| Formula | Symmetry | System | Method | Remark | Result |
|---|---|---|---|---|---|
| Fe3Pd5 | P4/mmm, tetragonal | (110)-oriented surface, 7.6 Å thin film | HSE06 | - | average DOS within approximately ±0.2 eV of the Fermi level 0.334 states/eV per atom; spin polarization near EF -36.83 %; highest spin magnetic moment among all atomic sites 3.539 Bohr magnetons |
| hcp silver | P63/mmc, hexagonal | copper substitutional, substitution level 1/36 | r2SCAN | - | lattice parameter along the a axis 2.892 Å; c-axis length 4.752 Å; average bond length at the dopant site (12 nearest neighbors) 2.857 Å; volumetric strain based on volume per atom -0.793 % |
| Ta10Nb | C2/m, monoclinic | - | SevenNet-l3i5 (machine-learned potential) | - | Hill-averaged shear modulus GH 19.78 GPa; E_VRH 57.41 GPa; νH 0.451; longitudinal wave velocity of the polycrystalline aggregate 3.755 km s⁻¹; aggregate shear-wave velocity VS 1.124 km s⁻¹; Debye temperature (elastic) 144.6 K |
| rhombohedral perovskite BiAlO3 | - | - | WC | doubtful: it includes the strain energy of another functional's geometry | ΔHf -2.16 eV atom⁻¹ |
| Sc2ZrTiCo4 | P4/mmm, tetragonal | - | PBEsol | doubtful | average DOS within approximately ±0.4 eV of the Fermi level 0.861 states/eV per atom; spin polarization near EF 2.66 %; highest spin magnetic moment among all atomic sites 0.353 Bohr magnetons |
| Mn2Fe5 | P-1, triclinic | (010)-oriented surface, 10.6 Å thin film | PBEsol | - | surface energy 3.24 J m⁻² |
| LiHoSe2 | R-3m, rhombohedral | (11-20)-oriented surface, 4.0 Å thin film | HSE06 | - | electron affinity (EA) 2.54 eV |
| CaGa2O4 (calcium gallate) | Fd-3m, cubic | cadmium incorporated on the calcium sublattice, substitution level 1/4 | optB86b-vdW | - | theoretical largest spacing between adjacent energy levels near the Fermi level 2.574 eV; theoretical energy gap between occupied and unoccupied states 2.574 eV |